Computed values

formula & system & theory & remark & ΔE_B(Co 2p3/2) relative to the substrate line [eV] & Co 2p3/2 XPS shift due to initial-state effects, measured from the substrate's own peak [eV] & final-state relaxation term in BE(Co 2p3/2) − BE(substrate Co 2p3/2) [eV] \\
\hline
clean Co(0001) surface & surface Co atom (bonded to 9 Co, and to C of the adsorbate; level with the adsorbate-free surface's top heavy atom; one of 3 alike) beside reacted SiMe3Cl (split into C2H6Si (on Co), CH3 (on Co) and Cl (on Co)), adsorbed at a surface density of 1.19 × 10¹⁴ per cm² & r2SCAN ΔSCF on r2SCAN+rVV10 geometries & its lab check passed, but had no case like this; other products may be lower; about the mean of a spin-split line & -0.05 & -0.09 & 0.04 \\
bare CoSi2(111), ending in a Si-Co-Si trilayer & surface Co atom (bonded to 7 Si, and to Si of the adsorbate; 0.5 Å below the adsorbate-free surface's top heavy atom) beside reacted SiH3(NMe2) (split into C2H8NSi (on Co and Si) and H (on Co and Si)), coverage 0.91 per nm² & r2SCAN ΔSCF on r2SCAN+rVV10 geometries & its lab check passed, but had no case like this; other products may be lower & 0.23 & 0.27 & -0.04 \\